Calculated properties

| Compound | Space group | System | Method | Remark | Result |
|---|---|---|---|---|---|
| HfO2 | Pca21 | N on O's site next to N on O's site, charge -1, spin 1/2, on the O site with 3 Hf at a mean 2.10 Å and the O site with 4 Hf at a mean 2.18 Å, about C1 symmetry, nucleus: N with 4 Hf at 2.08 to 2.17 Å, part of the defect, 2.77 Å from the atom with the most spin | r2SCAN on HSE06 geometries | this charge is never the stable one; the electron may be partly the host's own; in a test radical the isotropic part was over 25% off the all-electron value | ¹⁴N isotropic hyperfine coupling constant 10.3 MHz; axial part b of the ¹⁴N hyperfine interaction (A∥ = a_iso + 2b) 3.81 MHz |
| antipolar Pbca phase of HfO₂ with Sr substituted on 6.25% of the cation sites and 3.12% of the O sites vacant for charge compensation | - | epitaxially strained to the (001) plane of the polar phase at 0% biaxial strain, in its own lowest-energy orientation, single Hf₃₀Sr₂O₆₂ SQS | r2SCAN | not checked against measurements | shortest lattice parameter of the pseudocubic cell 5.036 Å; pseudocubic lattice parameter b_pc, with a_pc ≤ b_pc ≤ c_pc 5.127 Å; longest edge of the pseudocubic cell 5.274 Å |
| GaAs (gallium arsenide) | - | Au_{Ga} defect, ground-state structure at each charge state q | DD-r2SCAN | the spin is unsure | lowest eigenvalue of the elastic dipole tensor in charge state 0 (positive for lattice expansion) -1.0 eV; intermediate principal elastic dipole component, charge 0 (sign convention: positive = expansive) 0.0 eV; largest principal value of the elastic dipole tensor in charge state 0 (positive for lattice expansion) 6.6 eV |
| GaN (gallium nitride) | - | Nᵢ-Si_{Ga} associate, charge +1, Cs symmetry, local vibrational mode: the 2nd highest of 11, shared by the defect's N and Si | r2SCAN | - | wave number within the harmonic approximation 897 cm⁻¹; harmonic vibrational frequency with the defect's ¹⁴N replaced by ¹⁵N 879 cm⁻¹; harmonic LVM frequency ω with ³⁰Si instead of ²⁸Si as the defect Si atom 890 cm⁻¹; harmonic vibrational wavenumber after ¹⁴N → ¹⁵N isotopic substitution of one N atom 1.35 Å from the defect's N 895 cm⁻¹ |